Calculated properties

With PET-OMAD-S+D3(BJ) (machine-learned potential), we obtain for Ba₂GeI₆ [R3̄m] a frequency of the lowest Γ-point optical mode (negative values denote imaginary frequencies) of 17.08 1/cm.
Calculations on In₅PtZr [P4/mmm] with DFT (LDA) yield a volume of 21.2 Å3/atom.
With TASK, we obtain for Cd₃PbS₂Te₂ [P3m1] (lattice parameters set to HgCd₃S₂Te₂ values) a calculated lowest direct bandgap of 1.730 eV.
Calculations on Ge₃PbTe₈ [P422] with PET-MAD-S 1.6 (machine-learned potential) yield a highest zone-center phonon frequency of the computed cell of 169.7 1/cm.